With DFT-PBE, we obtain for LaYCr2O6 [R3] (remark: doubtful) a conduction-band effective mass of 0.97 m0.
Calculations on Pb3TiZr2O9 [Cmmm] (at 6 GPa) with DFT (r2SCAN) (remark: doubtful) yield a conduction-band effective mass of 0.78 m0.
With DFT-PBEsol, we obtain for Cl1 La1 Te1 [P4/nmm, No. 129] (uniaxially strained by -3.6% along [110], zero transverse strain) (remark: doubtful: the gap is so narrow that the bands may be inverted) a conduction-band effective mass of 0.38 m0.
With DFT-PBEsol, we obtain for O8 Si3 Sn1 [C2, No. 5] (under 10 GPa) a conduction-band effective mass of 0.54 m0.